DFT results

crystal & theory & remark & grain boundary energy per unit area [J/m2] \\
\hline
the Σ41 (443)[1-10] symmetric tilt grain boundary in bcc Mo & RPBE & the same calculation in r2SCAN missed its lab check & 1.892 \\
the Σ49 (853)[-111] symmetric tilt grain boundary in fcc Ir & DFT (PBEsol) & the same calculation in r2SCAN missed its lab check & 1.794 \\